Calculated properties

glassy InGaZnO₄, O atom (bonded to 1 In and 2 Ga; 2.66 Å from the defect) at an O vacancy holding one H (charge +1; as H on metal; the missing O was bonded to 3 In and 1 Ga; nearest metals Ga at 1.9 Å, In at 2.2 Å, In at 2.4 Å, In at 2.6 Å and Ga at 3.6 Å) by DFT (r2SCAN) (remark: such values missed their lab check; a learned potential made the glass) => ¹⁷O quadrupolar coupling constant C_Q 5.40 MHz, electric-field-gradient (EFG) asymmetry η 0.61